DFT results

Ta$_{4}$N$_{5}$ [I4/m], Na diffusing interstitially; PBEsol on r2SCAN geometries (remark: not checked against measurements; a lower path may be missing); E$_{m}$ along [001] 5.94 eV; upper bound on the 3D migration barrier 5.94 eV; highest saddle-point energy along the Na diffusion path relative to bulk Na 6.45 eV
wurtzite beryllia, vacancy-assisted diffusion of substitutional Cl on O sites, path: the lowest for long-range travel within one plane, charge +1; PBEsol (remark: not checked against measurements); diffusion barrier 4.75 eV
titanium mononitride [Fm$\bar{3}$m], vacancy-assisted Rh migration, substituting for Ti, as a complex with a vacant Ti site; r2SCAN (remark: not checked against measurements; activation energies built on it missed their lab check); barrier to long-range 3D migration 2.97 eV; energy of the highest solute–vacancy exchange transition state above the lowest-energy solute–vacancy pair 1.29 eV
titanium monosilicide [Pnma], vacancy-assisted Co migration, on the Ti site, paired with a V_Ti, axes b < c < a; RPBE on r2SCAN geometries (remark: not checked against measurements; activation energies built on it missed their lab check); E$_{m}$ along [010] 3.00 eV; upper bound on the 3D migration barrier 3.42 eV; energy of the highest solute–vacancy exchange transition state above the lowest-energy solute–vacancy pair 1.26 eV
diffusion of the pair of substitutional Mg and a vacancy on Al sites in bulk L12 Al3Sc; r2SCAN (remark: not checked against measurements); migration barrier E$_{m}$ 1.09 eV
ditantalum carbide [P$\bar{3}$m1], vacancy-assisted Rh migration, substituting for Ta, as a complex with a vacant Ta site; PBEsol on r2SCAN geometries (remark: not checked against measurements; activation energies built on it missed their lab check); migration barrier within the (001) plane 3.23 eV; upper bound on the 3D migration barrier 5.53 eV; energy of the highest solute–vacancy exchange transition state above the lowest-energy solute–vacancy pair 3.15 eV
diffusion of the pair of substitutional Ru and a vacancy on Ti sites along the (011) twin boundary in C54 TiSi2, in the a<b<c setting; r2SCAN (remark: not checked against measurements; a path might leave an antisite behind); activation energy for migration along [100] 4.38 eV; lowest-direction migration energy relative to bulk -0.10 eV; migration barrier in the easiest direction minus the bulk's, plus the segregation energy -0.48 eV
rhodium aluminide [Pm$\bar{3}$m], vacancy-assisted Y migration, substituting for Rh, as a complex with a vacant Rh site; optB86b-vdW on r2SCAN geometries (remark: not checked against measurements; an upper bound; activation energies built on it missed their lab check); barrier to long-range 3D migration 3.51 eV; energy of the highest solute–vacancy exchange transition state above the lowest-energy solute–vacancy pair 1.77 eV
iridium monosilicide [Pnma], Ta diffusing interstitially, lattice constants ordered as b < a < c; r2SCAN (remark: not checked against measurements); E$_{m}$ along [010] 1.59 eV; migration barrier within the (100) plane 2.00 eV; barrier to long-range 3D migration 2.09 eV; highest saddle-point energy along the Ta diffusion path relative to bulk Ta 3.67 eV; E$_{int}$ − E$_{min}$, with E$_{int}$ for the true interstitial and E$_{min}$ for the lowest-energy form, on a host site 1.16 eV; activation energy for migration as a true interstitial, with no stop on a host atom's site 0.93 eV
CaF2 [Fm-3m], Al migration by the vacancy mechanism, path: the lowest for long-range travel, on Ca's site, paired with a vacancy of Ca, charge -1; HSE06 (remark: not checked against measurements); diffusion barrier 1.48 eV
Ta$_{2}$AlC [P6$_{3}$/mmc], vacancy-assisted Ir migration, substituting for Al, as a complex with a vacant Al site; RPBE on r2SCAN geometries (remark: not checked against measurements; activation energies built on it missed their lab check); migration barrier within the (001) plane 0.80 eV; energy of the highest solute–vacancy exchange transition state above the lowest-energy solute–vacancy pair 0.80 eV
Mo atom adsorbed on Si-terminated MoSi$_{2}$(101) (C11b phase), without reconstruction, thermodynamically most stable termination; RPBE (remark: the same calculation in r2SCAN missed its lab check on pure metals' adatoms; this ideal face wouldn't be stable in equilibrium); E$_{m}$ (∥ [010]) 0.88 eV
Ni$_{2}$Al$_{3}$ [P$\bar{3}$m1], vacancy-assisted Cd migration, substituting for Al, as a complex with a vacant Al site; PBEsol on r2SCAN geometries (remark: not checked against measurements; an upper bound; activation energies built on it missed their lab check); migration barrier within the (001) plane 1.03 eV; upper bound on the 3D migration barrier 1.59 eV; energy of the highest solute–vacancy exchange transition state above the lowest-energy solute–vacancy pair 0.65 eV
tantalum mononitride [P$\bar{6}$m2], vacancy-assisted Na migration, substituting for Ta, as a complex with a vacant Ta site; optB86b-vdW on r2SCAN geometries (remark: not checked against measurements; a structure wasn't relaxed in its final electronic state; activation energies built on it missed their lab check); migration barrier within the (001) plane 3.00 eV; upper bound on the 3D migration barrier 4.43 eV; energy of the highest solute–vacancy exchange transition state above the lowest-energy solute–vacancy pair 0.76 eV
NbC [Fm-3m], Au migration by the vacancy mechanism, on C's site, paired with a vacancy of C; optB86b-vdW on r2SCAN geometries (remark: not checked against measurements; activation energies built on it missed their lab check); barrier to long-range 3D migration 3.33 eV; energy of the highest solute–vacancy exchange transition state above the lowest-energy solute–vacancy pair 3.17 eV
Nb2N [P-31m], Pt migration by the vacancy mechanism, on Nb's site, paired with a vacancy of Nb; r2SCAN (remark: not checked against measurements; activation energies built on it missed their lab check); migration barrier within the (001) plane 3.12 eV; upper bound on the 3D migration barrier 3.14 eV; energy of the highest solute–vacancy exchange transition state above the lowest-energy solute–vacancy pair 0.81 eV
ScAl [Pm$\bar{3}$m], vacancy-assisted Co migration, substituting for Sc, as a complex with a vacant Sc site; optB86b-vdW on r2SCAN geometries (remark: not checked against measurements; the whole cell distorts, so it may depend on the cell's size; activation energies built on it missed their lab check); barrier to long-range 3D migration 1.37 eV; energy of the highest solute–vacancy exchange transition state above the lowest-energy solute–vacancy pair 1.48 eV
diffusion of the interstitial O along the (112)[1-10] symmetric tilt grain boundary in θ-CuAl2; PBEsol (remark: not checked against measurements; a path might leave an antisite behind); activation energy for migration along [1$\bar{1}$0] 1.64 eV; activation energy for migration along [11$\bar{1}$] 1.64 eV; lowest-direction migration energy relative to bulk 0.45 eV; migration barrier in the easiest direction minus the bulk's, plus the segregation energy 0.31 eV
tungsten semicarbide [P$\bar{3}$1m], Be diffusing interstitially; RPBE on r2SCAN geometries (remark: not checked against measurements); migration barrier within the (001) plane 2.02 eV; barrier to long-range 3D migration 2.56 eV; highest saddle-point energy along the Be diffusion path relative to bulk Be 3.70 eV
trimolybdenum silicide [Pm$\bar{3}$n], Rh diffusing interstitially; optB86b-vdW on r2SCAN geometries (remark: not checked against measurements); barrier to long-range 3D migration 0.92 eV; highest saddle-point energy along the Rh diffusion path relative to bulk Rh 6.64 eV
Nb$_{4}$N$_{3}$ [I4/mmm], Pd diffusing interstitially; PBEsol on r2SCAN geometries (remark: not checked against measurements); migration barrier within the (001) plane 3.35 eV; upper bound on the 3D migration barrier 4.18 eV; highest saddle-point energy along the Pd diffusion path relative to bulk Pd 7.24 eV